At the r²SCAN level, Y4ZrCu5 (P4/mmm) shows a ⟨q_Bader⟩(Y) of 1.50 e, a ⟨q_Bader⟩(Zr) of 1.30 e and a ⟨q_Bader⟩(Cu) of -1.46 e.

At the r²SCAN level, LaRu2In2B (P4/mmm) shows a ⟨q_Bader⟩(La) of 1.50 e, a ⟨q_Bader⟩(Ru) of -0.49 e, a ⟨q_Bader⟩(In) of -0.06 e and a ⟨q_Bader⟩(B) of -0.40 e.

At the r²SCAN level, AgZn2MnS4 (I-42m) shows a ⟨q_Bader⟩(Ag) of 0.46 e, a ⟨q_Bader⟩(Zn) of 0.96 e, a ⟨q_Bader⟩(Mn) of 1.26 e and a ⟨q_Bader⟩(S) of -0.91 e.

At the r²SCAN level, Zr5Mo (P4/mmm) shows a ⟨q_Bader⟩(Zr) of 0.27 e and a ⟨q_Bader⟩(Mo) of -1.37 e.

According to r²SCAN, ScNbRh2Bi2 (Pmn2_1) has a ⟨q_Bader⟩(Sc) of 1.57 e, a ⟨q_Bader⟩(Nb) of 1.29 e, a ⟨q_Bader⟩(Rh) of -1.20 e and a ⟨q_Bader⟩(Bi) of -0.22 e.

According to r2SCAN+rVV10, AgCuSn2Se4 (Fmm2) has a ⟨q_Bader⟩(Ag) of 0.34 e, a ⟨q_Bader⟩(Cu) of 0.44 e, a ⟨q_Bader⟩(Sn) of 1.03 e and a ⟨q_Bader⟩(Se) of -0.71 e.

According to r2SCAN+rVV10, C12H12AuClF6N3P (P-1) has a ⟨q_Bader⟩(F) of -0.83 e.

According to r²SCAN, tetragonal dimolybdenum boride (I4/mcm) has a ⟨q_Bader⟩(Mo) of 0.50 e and a ⟨q_Bader⟩(B) of -1.01 e.